DFT results

## free-standing Hf0.5Zr0.5O2 slab (parent phase: polar orthorhombic Pca21, orientation: (011), cation layers: 6), spontaneous polarization along c, Hf/Zr/Hf/Zr plane sequence, 3 H2O/37 Å² adsorbed on each face, 1 H⁺/37 Å² shifted from the + face to the − face
r2SCAN+rVV10 results
remark: not checked against measurements
relaxation of the metal-layer spacing d_1,2 compared with the bulk crystal (first layer on the positive side of the polarization): -6.1 %
relaxation of the metal-layer spacing d_2,3 compared with the bulk crystal (first layer on the positive side of the polarization): 3.1 %
relaxation of the metal-layer spacing d_3,4 compared with the bulk crystal (first layer on the positive side of the polarization): -1.3 %
relaxation of the metal-layer spacing d_4,5 compared with the bulk crystal (first layer on the positive side of the polarization): 1.9 %
relaxation of the metal-layer spacing d_5,6 compared with the bulk crystal (first layer on the positive side of the polarization): -4.9 %

## unsupported 4-cation-layer HfO2 (111) slab cleaved from the cubic Fm-3m phase, symmetry-restricted, without adsorbates
r2SCAN+rVV10 results
remark: this method missed its lab check; keeps its phase only while its symmetry is held
interlayer relaxation between cation layers 1 and 2 relative to the bulk (numbered from the surface, averaged over both faces): -1.6 %
interlayer relaxation between cation layers 2 and 3 relative to the bulk (numbered from the surface, averaged over both faces): 0.8 %

## free-standing ZrO2 slab (parent phase: polar orthorhombic Pca21, orientation: (101), cation layers: 8), c as the polar axis, O exchanged for F on the negative surface and F⁻ adsorbed on the positive surface, 1 of each per 1×2 cell of area 74 Å²
r2SCAN+rVV10 results
remark: not checked against measurements
relaxation of the metal-layer spacing d_1,2 compared with the bulk crystal (first layer on the positive side of the polarization): -25.4 %
relaxation of the metal-layer spacing d_2,3 compared with the bulk crystal (first layer on the positive side of the polarization): 16.3 %
relaxation of the metal-layer spacing d_3,4 compared with the bulk crystal (first layer on the positive side of the polarization): -7.2 %
relaxation of the metal-layer spacing d_4,5 compared with the bulk crystal (first layer on the positive side of the polarization): 2.3 %
relaxation of the metal-layer spacing d_5,6 compared with the bulk crystal (first layer on the positive side of the polarization): -0.4 %
relaxation of the metal-layer spacing d_6,7 compared with the bulk crystal (first layer on the positive side of the polarization): 6.1 %